Calculated properties

The (20-25) surface of MoB3 (R-3m) was studied in PBEsol, where its surface energy σ equals 3.33 J/m^2.
hexagonal V3Sr5O13 (P63/m) was studied in r²SCAN, where its calculated minimum direct band gap equals 1.93 eV.